DFT results

AgCuHgSiS4 (space group I-4) by r2SCAN with HSE06 band edges (remark: only lower bounds) → n type limit below conduction band 0.49 eV
Bi2TeO6 (space group P2_1/c) by r2SCAN with HSE06 band edges → n type limit below conduction band 2.13 eV
ilmenite-type LiNbO3 (space group R-3) by r2SCAN with HSE06 band edges (remark: only lower bounds) → n type limit below conduction band 0.76 eV
LiNb6Cl19 (space group Pmma) by r2SCAN+rVV10 with HSE06 band edges (remark: only lower bounds) → n type limit below conduction band -0.18 eV
orthorhombic BaSiO3 by r2SCAN with HSE06 band edges (remark: only lower bounds) → n type limit below conduction band 0.78 eV
BiIn3S4 (space group Cc) by r2SCAN+rVV10 with HSE06 band edges → n type limit below conduction band -0.41 eV
Na2BeB2O5 (space group C2/c) by r2SCAN with HSE06 band edges (remark: only lower bounds) → n type limit below conduction band 0.61 eV
CaCuSF (space group P4/nmm) by r2SCAN with HSE06 band edges → n type limit below conduction band 1.93 eV
Sr4Ta2O9 (space group P6_3/m) by r2SCAN with HSE06 band edges (remark: only lower bounds) → n type limit below conduction band 0.74 eV
In3AsSe6 (space group P-1) by r2SCAN+rVV10 with HSE06 band edges → n type limit below conduction band 0.23 eV
BaGeSiS4 (space group P21/m) by r2SCAN+rVV10 with HSE06 band edges → n type limit below conduction band 1.23 eV
C6H4Ag2N2O5 (space group P2_1/c) by r2SCAN+rVV10 with HSE06 band edges → n type limit below conduction band 1.04 eV